{"formula": "CeCuGe", "sg": "No. 194", "xc": "r2SCAN", "mean atoms-in-molecules (AIM) basin volume for Ce [Å³]": 21.4, "mean atoms-in-molecules (AIM) basin volume for Cu [Å³]": 17.3, "mean atoms-in-molecules (AIM) basin volume for Ge [Å³]": 24.8}
{"formula": "MgVSi2O6", "sg": "No. 15", "xc": "r2SCAN+U", "mean atoms-in-molecules (AIM) basin volume for Mg [Å³]": 5.0, "mean atoms-in-molecules (AIM) basin volume for V [Å³]": 9.9, "mean atoms-in-molecules (AIM) basin volume for Si [Å³]": 2.8, "mean atoms-in-molecules (AIM) basin volume for O [Å³]": 15.1}
{"formula": "Cu3Zn2", "sg": "No. 166", "xc": "r2SCAN", "mean atoms-in-molecules (AIM) basin volume for Cu [Å³]": 12.3, "mean atoms-in-molecules (AIM) basin volume for Zn [Å³]": 12.3}
{"formula": "C30H32N4O2S2", "sg": "P-1", "xc": "r2SCAN+rVV10", "mean atoms-in-molecules (AIM) basin volume for C [Å³]": 10.2, "mean atoms-in-molecules (AIM) basin volume for H [Å³]": 6.0, "mean atoms-in-molecules (AIM) basin volume for O [Å³]": 12.7, "mean atoms-in-molecules (AIM) basin volume for N [Å³]": 14.5, "mean atoms-in-molecules (AIM) basin volume for S [Å³]": 31.1}
{"formula": "W2Fe3Pt4", "sg": "No. 12", "xc": "r2SCAN", "mean atoms-in-molecules (AIM) basin volume for W [Å³]": 13.9, "mean atoms-in-molecules (AIM) basin volume for Fe [Å³]": 10.4, "mean atoms-in-molecules (AIM) basin volume for Pt [Å³]": 17.3}
{"formula": "CaPd3Si2", "sg": "No. 191", "xc": "r2SCAN", "mean atoms-in-molecules (AIM) basin volume for Ca [Å³]": 13.8, "mean atoms-in-molecules (AIM) basin volume for Pd [Å³]": 20.1, "mean atoms-in-molecules (AIM) basin volume for Si [Å³]": 14.0}
{"formula": "Os2As3P", "sg": "Pm", "xc": "r2SCAN", "mean atoms-in-molecules (AIM) basin volume for Os [Å³]": 16.7, "mean atoms-in-molecules (AIM) basin volume for As [Å³]": 16.7, "mean atoms-in-molecules (AIM) basin volume for P [Å³]": 15.3}
{"formula": "BaSrCeBiO6", "sg": "No. 2", "xc": "r2SCAN", "mean atoms-in-molecules (AIM) basin volume for Ba [Å³]": 23.4, "mean atoms-in-molecules (AIM) basin volume for Sr [Å³]": 17.9, "mean atoms-in-molecules (AIM) basin volume for Ce [Å³]": 15.6, "mean atoms-in-molecules (AIM) basin volume for Bi [Å³]": 14.9, "mean atoms-in-molecules (AIM) basin volume for O [Å³]": 15.4}